Simulation summary

With PBE, we obtain for Nb2Co3Ag (space group R-3m) (-0.5% uniaxial strain along [1-100]) (remark: doubtful) a magnetic moment of 0.79 μB/atom.

Measurements on BiFeO3 (perovskite) find a saturation moment per atom of 0.01 μB (in a saturating field, 5 K, weak ferromagnetism of canted antiferromagnet, epitaxial film, SQUID magnetometry). With LDA, we obtain for α-bismuth iron oxide (+1% equibiaxial strain in (0001)) a magnetic moment of 0.00 μB/atom.

Calculations on RbSrCoO3 (space group No. 64) with PBE+U yield a magnetic moment of 0.00 μB/atom.

With PBE+U, we obtain for K3V2F9 (space group No. 190) a magnetic moment of 0.29 μB/atom.

Calculations on RuCo11 (space group No. 25) (-1% equibiaxial strain in (001)) with PBE yield a magnetic moment of 1.44 μB/atom.

With PBE, we obtain for MgCuO2 (space group No. 156) a magnetic moment of 0.17 μB/atom.

With LDA, we obtain for MnCoPtPd (space group Pmmm) a magnetic moment of 1.16 μB/atom.

With PW91, we obtain for a two-dimensional crystal of MnFeTe2 (in-plane uniaxial ε = +1%, ⊥ shortest lattice translation) a magnetic moment of 0.95 μB/atom.

Calculations on CdMn2ZnSe4 (space group Pm) with PBE yield a magnetic moment of 0.00 μB/atom.

Calculations on CuIn2SnO6 (space group P-6m2) (at 5 GPa) with LDA yield a magnetic moment of 0.10 μB/atom.

With r²SCAN, we obtain for W3MoFe8 (space group No. 156) a magnetic moment of 1.65 μB/atom.

With PBE, we obtain for WTiV2O8 (space group P2/m) (+3% uniaxial strain along [001], other dimensions held) a magnetic moment of 0.28 μB/atom.

Calculations on Mn2SbCl (space group No. 156) with PBEsol (remark: doubtful: the cell's symmetry or starting geometry may have kept it from a lower structure) yield a magnetic moment of 2.37 μB/atom.

Calculations on GdScF6 (space group No. 164) with PBE yield a magnetic moment of 0.88 μB/atom.

Calculations on VCo2Pb (space group No. 225) with PBEsol yield a magnetic moment of 0.73 μB/atom.

Calculations on KYCo2O6 (space group No. 123) with PBEsol yield a magnetic moment of 0.37 μB/atom.

With LDA, we obtain for Sc3V3Tl2C2 (space group No. 115) (biaxially strained by +1% in the (110) plane, cell otherwise fixed) a magnetic moment of 0.29 μB/atom.

With PBE, we obtain for Rb2MnSe2 (space group No. 72) (under +1.8% shear between [010] and [100]) a magnetic moment of 1.00 μB/atom.

With LAK, we obtain for Mn2NiAuBi2 (space group No. 160) a magnetic moment of 1.51 μB/atom.

With SCAN, we obtain for Fe2Pt3Ni3 (space group No. 25) (+0.8% equibiaxial strain in (001)) a magnetic moment of 1.28 μB/atom.

Calculations on CuGaO2 (copper(I) gallium oxide) (space group No. 156) with r²SCAN yield a magnetic moment of 0.06 μB/atom.

Calculations on WFeCo2P2 (space group Pmc21) with vdW-DF yield a magnetic moment of 0.45 μB/atom.

Calculations on MoVS2Se2 (space group No. 156) with PBE+D3(BJ) yield a magnetic moment of 0.13 μB/atom.

Calculations on TaNb3Co8 (space group No. 160) with LDA yield a magnetic moment of 0.01 μB/atom.